Relaxed structures from a DFT study of Sn substituting for Rh at the Σ5 (310)[001] symmetric tilt grain boundary in CsCl-type RhAl

They can include metastable forms and reference structures, such as a clean host or a free molecule. Learned potentials proposed many of the starting structures, and made any amorphous part.

A slab (Al78Rh77Sn), relaxed in r2SCAN with the first 24 atoms held:
156
Lattice="8.9356 0 0 0 9.419 0 0 0 38.47" pbc="T T F"
Al 1.491 3.22 15.878
Al 4.47 3.22 15.878
Al 7.448 3.22 15.878
Rh 0.002 1.298 16.538
Rh 2.98 1.298 16.538
Rh 5.959 1.298 16.538
Al 1.491 6.065 16.52
Al 4.47 6.065 16.52
Al 7.448 6.065 16.52
Rh 0.002 4.334 17.822
Rh 2.98 4.334 17.822
Rh 5.959 4.334 17.822
Al 1.491 8.882 17.813
Al 4.47 8.882 17.813
Al 7.448 8.882 17.813
Rh 0.002 1.294 19.109
Rh 2.98 1.294 19.109
Rh 5.959 1.294 19.109
Al 1.491 6.041 19.126
Al 4.47 6.041 19.126
Al 7.448 6.041 19.126
Al 1.491 3.213 19.758
Al 4.47 3.213 19.758
Al 7.448 3.213 19.758
Al 1.491 3.188 6.506
Al 4.47 3.188 6.506
Al 7.448 3.188 6.506
Rh 0.001 1.378 7.341
Rh 2.98 1.378 7.341
Rh 5.958 1.378 7.341
Al 1.49 8.893 8.113
Al 4.469 8.893 8.113
Al 7.447 8.893 8.113
Rh 0.002 4.24 8.199
Rh 2.98 4.241 8.199
Rh 5.959 4.241 8.199
Al 1.491 2.377 9.121
Al 4.469 2.377 9.121
Al 7.448 2.377 9.121
Rh 0 7.113 9.133
Rh 2.979 7.113 9.133
Rh 5.957 7.113 9.133
Al 1.49 5.23 9.982
Al 4.469 5.23 9.982
Al 7.448 5.23 9.982
Rh 0.001 0.486 10.088
Rh 2.979 0.487 10.088
Rh 5.958 0.487 10.088
Al 1.49 7.984 10.945
Al 4.469 7.984 10.945
Al 7.447 7.984 10.945
Rh 0.002 3.313 11.009
Rh 2.98 3.313 11.009
Rh 5.959 3.313 11.01
Al 1.49 1.415 11.939
Al 4.469 1.415 11.939
Al 7.447 1.415 11.939
Rh 0.001 6.099 11.977
Rh 2.98 6.098 11.977
Rh 5.958 6.098 11.977
Al 1.491 4.205 12.872
Al 4.469 4.205 12.872
Al 7.448 4.205 12.872
Rh 0.001 8.925 12.861
Rh 2.98 8.925 12.861
Rh 5.958 8.925 12.861
Rh 0.001 2.345 13.82
Rh 2.98 2.345 13.82
Rh 5.958 2.345 13.82
Al 1.491 7.049 13.833
Al 4.469 7.049 13.833
Al 7.448 7.049 13.833
Al 1.491 0.437 14.75
Al 4.469 0.438 14.751
Al 7.448 0.438 14.751
Rh 0.001 5.092 14.782
Rh 2.98 5.092 14.782
Rh 5.958 5.092 14.782
Rh 0.002 7.952 15.736
Rh 2.98 7.952 15.736
Rh 5.959 7.952 15.736
Rh 0.001 7.935 19.903
Rh 2.979 7.935 19.905
Rh 5.958 7.935 19.905
Al 1.491 0.422 20.875
Al 4.469 0.422 20.875
Al 7.447 0.422 20.875
Rh 0.001 5.08 20.887
Rh 2.979 5.081 20.888
Rh 5.958 5.081 20.888
Rh 0.001 2.323 21.836
Rh 2.979 2.324 21.837
Rh 5.957 2.324 21.837
Al 1.49 7.03 21.797
Al 4.469 7.03 21.797
Al 7.448 7.03 21.797
Al 1.49 4.177 22.771
Al 4.468 4.178 22.771
Al 7.448 4.177 22.771
Rh 0.001 8.911 22.782
Rh 2.979 8.911 22.784
Rh 5.958 8.911 22.784
Al 1.49 1.392 23.691
Al 4.468 1.392 23.692
Al 7.446 1.392 23.691
Rh 0.001 6.089 23.701
Rh 2.979 6.09 23.702
Rh 5.958 6.09 23.702
Rh 0 3.265 24.656
Rh 2.979 3.266 24.657
Rh 5.957 3.266 24.657
Al 1.488 7.981 24.656
Al 4.468 7.981 24.656
Al 7.448 7.981 24.656
Rh 0 0.462 25.599
Rh 2.979 0.46 25.599
Rh 5.957 0.46 25.599
Al 1.49 5.158 25.6
Al 4.468 5.16 25.599
Al 7.446 5.158 25.6
Rh 0 7.058 26.539
Rh 2.976 7.057 26.53
Rh 5.959 7.057 26.53
Al 1.494 2.336 26.57
Al 4.468 2.337 26.567
Al 7.441 2.336 26.57
Rh 0 4.207 27.441
Rh 2.98 4.211 27.444
Rh 5.955 4.211 27.445
Al 1.483 8.975 27.494
Al 4.468 8.971 27.499
Al 7.453 8.975 27.495
Al 1.486 6.107 28.425
Al 4.467 6.116 28.416
Al 7.449 6.106 28.425
Rh 0 1.461 28.496
Rh 2.988 1.455 28.504
Rh 5.948 1.455 28.505
Rh 2.967 8.025 29.299
Rh 5.969 8.025 29.299
Rh 0 8.054 29.363
Al 1.496 3.342 29.472
Al 4.467 3.324 29.479
Al 7.438 3.343 29.472
Rh -0.001 5.215 30.189
Rh 2.996 5.222 30.193
Rh 5.937 5.222 30.193
Al 1.512 0.476 30.3
Al 7.424 0.476 30.3
Al 4.468 0.382 30.402
Al 1.507 6.881 31.246
Al 7.428 6.881 31.246
Al 4.467 7.015 31.26
Rh 2.803 8.792 32.027
Rh 6.135 8.791 32.027
Sn 0 9 32.576
